| crystal | space group | system | theory | isotropic ¹⁴N hyperfine coupling a [MHz] | axial ¹⁴N hyperfine coupling b (A∥ = a + 2b) [MHz] | quadrupole coupling eQVzz/h of ¹⁴N [MHz] | net spin on the atom (in its Voronoi cell) [electrons] |
|---|---|---|---|---|---|---|---|
| beta-Si3N4 | P63/m | B on Si's site next to B on Si's site, charge -1, spin 1/2, about Cs symmetry, nucleus: N with 3 Si at 1.72 to 1.73 Å, 2.83 Å from the atom with the most spin, mean of 2 alike | PBEsol on HSE06 geometries | 2.76 | 3.95 | -1.55 | 0.072 |